DFT results

According to r²SCAN, Co2RuIr (space group I-4m2) has an interband ε2 (0.5 eV) of 125, an interband ε2 (0.75 eV) of 68, an interband ε2 (1 eV) of 47, an interband ε2 (1.25 eV) of 39, an interband ε2 (1.5 eV) of 42 and an interband ε2 (2 eV) of 39.

According to r²SCAN, PdSn (space group P6_3/mmc) has a permittivity at 633 nm (ε1) of -8.7 and a permittivity at 633 nm (ε2) of 14.